Simulation summary

crystal & space group & case & theory & result \\
\hline
Zn$_3$Mg$_2$Se$_4$Te & R3m, rhombohedral & ε_[1$\bar{1}$00] = -3.6%, uniaxial & r²SCAN & calculated smallest direct gap 0.903 eV \\
In5NAs3Sb & R3m & at 2 GPa & BEEF-vdW & density of states within about 0.2 eV of the Fermi level 0.101 states/eV per atom \\
PbAgRbF$_6$ & P312, trigonal & - & GGA-PBEsol & shear modulus (Hill average) 6.66 GPa; Young's modulus (Hill average) 18.06 GPa; elastic constant C11 38.57 GPa; elastic constant C12 27.97 GPa; elastic constant C13 14.73 GPa \\
NaCu2VSe4 & P-42m & - & HSE & calculated band gap 1.66 eV \\